Simulation summary

ReSn2S2Se4 in P3m1
functional: rVV10
volumetric mass density: 6.114 g/cm3
mean nearest-neighbour distance: 2.630 angstrom
a-axis lattice constant: 3.776 angstrom
lattice parameter c: 17.68 angstrom
avg. NN distance at the Re site (6 neighbors): 2.528 angstrom